Simulation summary

N on O's site in amorphous InGaZnO4 (cooled at 270 K/ps), at an O site originally bonded to Zn at 1.87 Å, Zn at 1.98 Å, In at 2.08 Å, In at 2.22 Å by DFT-r2SCAN (remark: a learned potential made the glass; not checked against measurements, and a related check on crystals missed; one site in one model) => O vacancy filling energy relative to ½N$_2$ (q = 0 empty, q = -1 filled, E$_F$ at the CBM, negative if exothermic) 0.40 eV, O vacancy filling energy relative to ½N$_2$ (q = +2 empty, q = -1 filled, E$_F$ at the CBM, negative if exothermic) 0.23 eV